tetragonal Sr2MnPt3Si4 (space group P-4m2) | PET-OMat-S (machine-learned potential) | elastic modulus C44: 57.70 GPa | Poisson's ratio from the Hill-averaged bulk and shear moduli: 0.307
tetragonal Fe6CoNi3 (space group P4mm) | EAM (force field) | elastic modulus C44: 96.89 GPa | Poisson's ratio from the Hill-averaged bulk and shear moduli: 0.348
tetragonal Sc2TiSnN (space group P4/mmm) | SevenNet-l3i5 (machine-learned potential) | elastic modulus C44: 56.92 GPa | Poisson's ratio from the Hill-averaged bulk and shear moduli: 0.252
tetragonal W2Rh9Zn (space group P4/mmm) | PET-OMAD-S (machine-learned potential) | elastic modulus C44: 171.4 GPa | Poisson's ratio from the Hill-averaged bulk and shear moduli: 0.269
trigonal K2GeF6 (space group P-3m1) | r²SCAN+D3(BJ) | elastic modulus C44: 15.95 GPa | Poisson's ratio from the Hill-averaged bulk and shear moduli: 0.280 | speed of sound (longitudinal, polycrystalline): 4.304 km/s | polycrystalline shear wave velocity: 2.378 km/s | Debye temperature derived from elastic moduli: 330.0 K